Computed values

| Crystal | Case | Method | Remark | Shortest bond length Ru-Al [Å] | Longest bond length Ru-Al [Å] | Shortest bond length Ru-Ru [Å] | Longest bond length Ru-Ru [Å] | Bond length Ru-C (to the adsorbate) [Å] | Bond length Ru-Ga (to the adsorbate) [Å] |
|---|---|---|---|---|---|---|---|---|---|
| bare RuAl(110) surface | surface Ru atom (bonded to 6 Al and 4 Ru, and to C and Ga of the adsorbate; 0.2 Å above the adsorbate-free surface's top heavy atom) beside intact adsorbed GaEt3, adsorbate coverage of 1.00 per nm² | r2SCAN+rVV10 | partly dissociated, with a bond stretched by over 18%; at best metastable, as a reacted form is lower | 2.58 | 2.72 | 2.89 | 3.12 | 2.28 | 2.53 |